Calculated properties

We ran HSE06 ΔSCF on r2SCAN geometries on the $\mathrm{V_{O}}$-$\mathrm{N_{O}}$ complex in cubic Sc$_2$O$_3$ (charge -1, atom: Sc with 1 N at 2.10 Å and 4 O at 2.12 to 2.20 Å, 2.1 Å from the defect) (remark: such values missed their lab check, which had only other elements) and found that its Sc 2p binding energy shift with respect to the corresponding site in the pristine bulk is -1.98 eV and its Sc 2p core-level binding energy shift relative to the average over Sc sites in the perfect crystal is -2.01 eV.